When MoV2CrN4 (space group P-3m1) (under biaxial strain of +1% in the (0001) plane) is calculated with r2SCAN, the density of states within about 0.2 eV of the Fermi level is 0.365 states/eV per atom, the energy relative to the unstrained cell is 3.898 meV/atom and the mean in-plane stress, positive in tension is 7.264 GPa.
We ran SevenNet-0 (machine-learned potential) on CdAu3Mn (space group P21/m) and found that its bulk modulus is 102 GPa.
When Fe9Co2Mn (space group P4/mmm) is calculated with MEAM (force field), the volume is 12 Å³ per atom.
We ran PET-MAD-S 1.6+D3(BJ) (machine-learned potential) on Rb2I3BrF2 (space group Amm2) (Amm2-ordered, unlike-pair fraction 0%) (remark: doubtful) and found that its highest zone-centre vibration of the computed cell is 305.6 cm⁻¹ and its energy relative to the I4mm order is 17.54 meV/atom.
When Sn2Ba4Sb5 (space group P2/m) is calculated with r2SCAN, the mean distance from the Sb site to its first shell of neighbours is 3.548 Å.
We ran PBEsol on Ga2Co4VMg (space group P4/mmm) (constrained to the MgVRh4Ga2 lattice) and found that its magnetic moment is 0.2 μB per atom.
When GaAl4AsSb4 (space group Imm2) (at 2 GPa) is calculated with TASK, the calculated smallest direct gap is 1.492 eV.
When PuIr3B2 (space group P6/mmm) (+2.4% biaxial strain in the (0001) plane, other dimensions held) is calculated with LDA, the density of states within about 0.2 eV of the Fermi level is 1.250 states/eV per atom, the spin polarisation near the Fermi level is 90.72 % and the largest spin moment on one atom is 4.838 μB.
We ran GFN1-xTB (tight binding) on In3P2As (space group I-4m2) and found that its energy relative to the P-4m2 order with 44% unlike pairs is 0.847 meV/atom.
When SnHfSr3O7 (space group I4mm) is calculated with r2SCAN, the volume is 14 Å³ per atom.
When Tl2Co2Ir2ZrHf (space group P-4m2) is calculated with PBEsol, the formation energy is -0.2 eV per atom.
We ran HSE06+D3(BJ) on C8H8BrNSe2 (space group P21) (at 2 GPa) (remark: doubtful) and found that its hole mass (harmonic mean over directions) is 2.116 m_e.